Computed values

the protonolysis reaction Ti(CH3)Cl3 + HN(CH3)2 → Ti(N(CH3)2)Cl3 + CH4 in the gas phase was studied in PW6B95-D3(BJ)//ωB97X-D3(BJ) (remark: the same calculation in ωB97M-V missed its lab check on activation energies), where its H(TS) − H(separated reactants) at 298 K on the singlet (S = 0) surface equals 52.3 kJ mol⁻¹.